Simulation summary

According to r²SCAN + spin-orbit coupling, ZnSnSbP (Cc) (remark: The undoped crystal's own electrons and holes change the coefficient by 10 μV/K or more up to 10¹⁸ per cm³ at 600 K and up to 10¹⁹ at 900 K, and the second set's often at heavier doping and lower temperature too. Those values hang on the gap, and on giving electrons and holes the same relaxation time. r2SCAN usually makes a gap too narrow. HSE06 gives these bands a gap of 0.91 eV) has an intrinsic carrier concentration ni at T = 300 K of 7.6e+13 cm⁻³, an intrinsic carrier concentration ni at T = 600 K of 6.9e+16 cm⁻³ and an intrinsic carrier concentration ni at T = 900 K of 1.1e+18 cm⁻³.
According to HSE06 + spin-orbit coupling, BaAu2P4 (Fddd) has an intrinsic carrier concentration ni at T = 600 K of 7.3e+16 cm⁻³ and an intrinsic carrier concentration ni at T = 900 K of 1.6e+18 cm⁻³.
At the r²SCAN + spin-orbit coupling level, CaGe2 (P63mc) (remark: The undoped crystal's own electrons and holes change the coefficient by 10 μV/K or more up to 10²⁰ per cm³ at 300 K, up to 10²⁰ at 600 K and up to 10²⁰ at 900 K, and the second set's often at heavier doping and lower temperature too. Those values, of which some even have their sign reversed, hang on the overlap, and on giving electrons and holes the same relaxation time. r2SCAN can close a real gap. HSE06 gives these bands no gap) shows an intrinsic carrier concentration ni at T = 300 K of 2.2e+20 cm⁻³, an intrinsic carrier concentration ni at T = 600 K of 2.4e+20 cm⁻³ and an intrinsic carrier concentration ni at T = 900 K of 2.8e+20 cm⁻³.
According to HSE06 + spin-orbit coupling, HfIr3B4 (P63/m) has an intrinsic carrier concentration ni at T = 300 K of 2e+21 cm⁻³, an intrinsic carrier concentration ni at T = 600 K of 2.1e+21 cm⁻³ and an intrinsic carrier concentration ni at T = 900 K of 2.2e+21 cm⁻³.
According to r²SCAN + spin-orbit coupling, Na2Zn2O3 (P21/c) has an intrinsic carrier concentration ni at T = 900 K of 3.5e+15 cm⁻³.
According to r²SCAN + spin-orbit coupling, In2GeTe4 (I-42m) (remark: The undoped crystal's own electrons and holes change the coefficient by 10 μV/K or more up to 10¹⁹ per cm³ at 300 K, up to 10²⁰ at 600 K and up to 10²⁰ at 900 K, and the second set's often at heavier doping and lower temperature too. Those values, of which some even have their sign reversed, hang on the gap, and on giving electrons and holes the same relaxation time. r2SCAN usually makes a gap too narrow. HSE06 gives these bands a gap of 0.29 eV) has an intrinsic carrier concentration ni at T = 300 K of 6.1e+18 cm⁻³, an intrinsic carrier concentration ni at T = 600 K of 3e+19 cm⁻³ and an intrinsic carrier concentration ni at T = 900 K of 7.1e+19 cm⁻³.
According to HSE06 + spin-orbit coupling, WO3 (P4/nmm) has an intrinsic carrier concentration ni at T = 900 K of 5.5e+15 cm⁻³.
At the HSE06 level, Er2MgGe2 (P4/mbm) shows an intrinsic carrier concentration ni at T = 300 K of 1e+21 cm⁻³, an intrinsic carrier concentration ni at T = 600 K of 1.1e+21 cm⁻³ and an intrinsic carrier concentration ni at T = 900 K of 1.1e+21 cm⁻³.
According to r²SCAN + spin-orbit coupling, CaRu2P2 (I4/mmm) (remark: The undoped crystal's own electrons and holes change the coefficient by 10 μV/K or more up to 10²¹ per cm³ at 300 K, up to 10²¹ at 600 K and up to 10²¹ at 900 K, and the second set's often at heavier doping and lower temperature too. Those values, of which some even have their sign reversed, hang on the overlap, and on giving electrons and holes the same relaxation time. r2SCAN can close a real gap. HSE06 gives these bands no gap) has an intrinsic carrier concentration ni at T = 300 K of 5e+21 cm⁻³, an intrinsic carrier concentration ni at T = 600 K of 5e+21 cm⁻³ and an intrinsic carrier concentration ni at T = 900 K of 5.1e+21 cm⁻³.
According to r²SCAN + spin-orbit coupling, Ba3V2Se8 (R-3m) (remark: The undoped crystal's own electrons and holes change the coefficient by 10 μV/K or more up to 10¹⁸ per cm³ at 900 K, and the second set's often at heavier doping and lower temperature too. Those values hang on the gap, and on giving electrons and holes the same relaxation time. r2SCAN usually makes a gap too narrow. HSE06 gives these bands a gap of 1.50 eV) has an intrinsic carrier concentration ni at T = 600 K of 2.5e+16 cm⁻³ and an intrinsic carrier concentration ni at T = 900 K of 1.1e+18 cm⁻³.
According to r²SCAN + spin-orbit coupling, RhGa3 (P42/mnm) (remark: The undoped crystal's own electrons and holes change the coefficient by 10 μV/K or more up to 10²¹ per cm³ at 300 K, up to 10²¹ at 600 K and up to 10²¹ at 900 K, and the second set's often at heavier doping and lower temperature too. Those values, of which some even have their sign reversed, hang on the overlap, and on giving electrons and holes the same relaxation time. HSE06 gives these bands no gap) has an intrinsic carrier concentration ni at T = 300 K of 5.1e+20 cm⁻³, an intrinsic carrier concentration ni at T = 600 K of 5.9e+20 cm⁻³ and an intrinsic carrier concentration ni at T = 900 K of 7.1e+20 cm⁻³.
According to r²SCAN + spin-orbit coupling, Hf2TiS6 (C2/m) (remark: The undoped crystal's own electrons and holes change the coefficient by 10 μV/K or more up to 10¹⁸ per cm³ at 600 K and up to 10¹⁹ at 900 K, and the second set's often at heavier doping and lower temperature too. Those values hang on the gap, and on giving electrons and holes the same relaxation time. r2SCAN usually makes a gap too narrow. HSE06 gives these bands a gap of 1.28 eV) has an intrinsic carrier concentration ni at T = 600 K of 2.9e+17 cm⁻³ and an intrinsic carrier concentration ni at T = 900 K of 5.1e+18 cm⁻³.